[SevenNet-0 (machine-learned potential)] Li2NbAsO6 (R3): lowest zone-centre optic mode frequency (negative when imaginary) = 109.1 cm^-1